Compound, Space group, System, Functional, Result
triclinic AgCN₄H₄, P1̄, -, r2SCAN+D3(BJ)-ATM, computed widest gap near the Fermi level 3.066 eV; computed gap between filled and empty levels 3.066 eV
orthorhombic PdCuSn₄, Fmmm, "Cu_Sn⁰, periodic cell with 24 atoms", r2SCAN, density of states within about 0.4 eV of the Fermi level 0.396 states/eV per atom